According to rSCAN, Ga3 V1 [Pm-3n] (P = 10 GPa) (remark: not the ground state) has a calculated energy gap of 0.00 eV.
At the r2SCAN level, Br2 K1 Tl1 [P-3m1] shows an elastic-constant Debye temperature T_D of 123.0 K.
According to PBE+D3(BJ), C1 Ca1 O3 [Pnma] (biaxially strained by +2% in the (010) plane) has a reciprocal of the direction-averaged inverse hole effective mass of 2.969 m_0.
According to PBE, SrPbO3 [Pm-3m] has a lowest zone-center optical phonon frequency (negative if imaginary) of -111.2 1/cm.